{"compound": "4H-SiC(000-1) with each top C singly capped by H, 9.2 H per nm² of which are replaced by Br", "system": "0.98 nm² cell", "method": "RPBE//r2SCAN+rVV10", "remark": "a rebuilt layer, which a real surface needn't reach; on the hexagonally stacked one of this polytype's two terraces; r2SCAN+rVV10 missed its lab check on level shifts", "shift of the vacuum level from the unmodified surface (against the potential deep in the slab) [eV]": 2.24}